B3LYP run on Bi6TeSe5 in P3m1 finished: calculated smallest direct gap = 0.475 eV
DFT-PBEsol run on HfWCAl in R3m finished: volume = 14.6 Å³ per atom
DFT-PBEsol run on ordered GaAs0.5Sb0.5 in P-4m2, at the lattice parameters of In2AsSb finished: mean distance to the nearest neighbour = 2.703 Å, mean distance from the Ga site to its 4 nearest neighbours = 2.730 Å
DFT-PBEsol run on ordered Ba0.2Sr0.8 in R-3m finished: calculated band gap = 0.00 eV
SevenNet-l3i5 (machine-learned potential) run on Sc5AlN6 in P31m finished: energy of formation = -1.70 eV per atom
DFT-PBEsol run on SnSSe, sheet, on the lattice of PtSSe finished: electron affinity = 5.05 eV
DFT (LDA) run on ordered Si0.375Ge0.625 in P-43m, biaxially strained by -0.5% in the (001) plane finished: lowest optical phonon at the zone centre (negative if imaginary) = 88.05 cm⁻¹
DFT-PBEsol run on HfSnS2Se2, sheet, +3% uniaxial strain in its plane, at right angles to a shortest lattice vector finished: energy relative to the unstrained cell = 5.937 meV/atom, uniaxial stress, positive in tension = 1.487 N/m